Calculated properties

Calculations on the barium yttrium manganese oxide Ba5Y8Mn4O21 [I4/m, No. 87] with PBEsol+DMFT at 600 K with no U on the anions, paramagnetic, at long wavelengths yield a long-wavelength index of refraction from dynamical mean-field theory of 2.13.